Task: estimate the r2SCAN+rVV10 result for Cs$_{2}$K$_{2}$OBr$_{2}$ [I4/mmm, tetragonal].
Answer: average volume per atom 34.5 Å^3/atom